Calculated properties

Ag2 Au1 Ba8 (space group C2/m); r2SCAN meta-GGA; net spin moment (with spin-orbit coupling) 0.67 μB per formula unit
Cu2 P1 S4 (space group I-42m); r2SCAN meta-GGA; permittivity at 633 nm (ε1) 3.9; permittivity at 633 nm (ε2) 2.3
Ca1 O6 Sr1 Zr2 (space group Cmmm); r2SCAN meta-GGA; quadrupole coupling size (Ca) 4.15 MHz; highest NQR line (Ca) 0.831 MHz; field gradient Vzz (Zr) 2.03 ×10²¹ V/m²; field gradient's asymmetry (Zr) 0.51; quadrupole coupling size (Zr) 8.65 MHz; highest NQR line (Zr) 2.48 MHz
Ba3 O9 Ti4 (space group C2); r²SCAN+U shifted to the HSE06 gap; refractive index at long wavelengths 2.37; electronic permittivity 5.64; refractive index at 589 nm 3.12; birefringence at long wavelengths 0.179; birefringence at 589 nm 0.596; onset of direct absorption at 1 per μm 1.71 eV
Ag1 Au2 Ca2 Zn1 (space group Ibam); r2SCAN meta-GGA; nearest neighbours (Au–Zn) 2.68 Å; nearest neighbours (Ag–Au) 2.85 Å; nearest neighbours (Ca–Au) 3.06 Å
Co2 Mn1 V1 (space group P4/mmm); r2SCAN meta-GGA; interband ε2 (3 eV) 22; interband ε2 (5 eV) 8.1
Al3 Co1 Ti12 (space group P4/mmm); r2SCAN meta-GGA; nearest neighbours (Ti–Co) 2.74 Å; nearest neighbours (Ti–Ti) 2.74 Å; nearest neighbours (Ti–Al) 2.85 Å
Na2Sc2NpS6 (space group C2/m); HSE06 hybrid DFT; calculated band gap 2.91 eV
O6 Sr2 U1 Y1 (space group P2_1/c); r²SCAN+U; nearest neighbours (U–O) 2.15 Å; nearest neighbours (Y–O) 2.26 Å; nearest neighbours (Sr–O) 2.50 Å
Cd1 F6 K2 Na1 (space group P2_1/c); HSE06 hybrid DFT; calculated least direct gap 0.44 eV
Cd1 Cl9 Mn2 Rb3 (space group P-3m1); r²SCAN+U+rVV10; field gradient Vzz (Cd) -0.182 ×10²¹ V/m²; field gradient's asymmetry (Cd) 0.00; field gradient Vzz (Mn) 0.062 ×10²¹ V/m²; field gradient's asymmetry (Mn) 0.00; quadrupole coupling size (Mn) 0.493 MHz; highest NQR line (Mn) 0.148 MHz
Cu3 Mg1 (space group Pm-3m); r2SCAN meta-GGA; colour CIELAB (L*) 83; colour CIELAB (a*) 16; colour CIELAB (b*) 13; colour CIELAB (C*) 21
F6 Na2 V1 (space group C2/m); HSE06 hybrid DFT; calculated band gap 3.28 eV
Zr5Zn3 (space group Cmmm); r2SCAN meta-GGA; plasma frequency 2.94 eV; rms Fermi velocity 3.04 ×10⁵ m/s; resistivity times mean free path 18.2 ×10⁻¹⁶ Ω m²; lowest plasma frequency 2.50 eV; highest plasma frequency 3.33 eV; resistivity times mean free path along best axis 14.2 ×10⁻¹⁶ Ω m²
MgS2O6·6H2O (space group P-1); r²SCAN+rVV10; nearest neighbours (H–O) 0.97 Å; nearest neighbours (S–O) 1.46 Å; nearest neighbours (Mg–O) 2.05 Å
Y5Mg4Ga (space group P4/mmm); r2SCAN meta-GGA; field gradient Vzz (Ga) -2.79 ×10²¹ V/m²; field gradient's asymmetry (Ga) 0.00; quadrupole coupling size (Ga) 11.6 MHz; highest NQR line (Ga) 5.78 MHz
Cu1 Pt3 Sb4 Sr2 (space group P-4m2); r2SCAN meta-GGA; states at the Fermi level per eV per atom of its element (Sr 4d) 0.24; states at the Fermi level per eV per atom of its element (Pt 5d) 0.28; states at the Fermi level per eV per atom of its element (Cu 3d) 0.11; states at the Fermi level per eV per atom of its element (Sb 5s) 0.055; states at the Fermi level per eV per atom of its element (Sb 5p) 0.40
Br6 Cd1 Cs1 Pd1 (space group C2); r²SCAN+rVV10; effective density of valence states at 300 K 3.2e+20 per cm³; distance to the next valence band of its spin 0.73 eV; distance to the valence top of the other spin 0.78 eV
zirconium pyroarsenate (ZrAs2O7) (space group P2_1/c); r2SCAN meta-GGA; hole mass (at 8° from the normal to the ab plane) 16 m_e; hole mass (at 8° from a) 29 m_e
Ag2 Ba2 Ni1 O2 Se2 (space group I4/mmm); r2SCAN meta-GGA; field gradient Vzz (Ni) 15.2 ×10²¹ V/m²; field gradient's asymmetry (Ni) 0.00; quadrupole coupling size (Ni) 59.4 MHz; highest NQR line (Ni) 29.7 MHz; field gradient Vzz (O) 9.46 ×10²¹ V/m²; field gradient's asymmetry (O) 0.27
B2 In1 O6 Pa1 (space group C2/c); r2SCAN meta-GGA; energy of formation -2.69 eV per atom
Ir1 Mg4 (space group I4/m); r2SCAN meta-GGA; mean Bader basin volume (Mg) 7.3 Å³; mean Bader basin volume (Ir) 59.7 Å³
Fe1 Nb8 (space group Fmmm); r2SCAN meta-GGA; log moment slope with log volume 3.36; hydrostatic bulk modulus 163 GPa
La6 O12 Sb1 (space group R-3), recoil-free γ-ray resonance absorption by antimony-121; r2SCAN meta-GGA; isomer shift against InSb (Sb) 7.55 mm/s; quadrupole coupling (Sb) -2.39 mm/s; field gradient Vzz (Sb) 5.44 ×10²¹ V/m²; field gradient's asymmetry (Sb) 0.00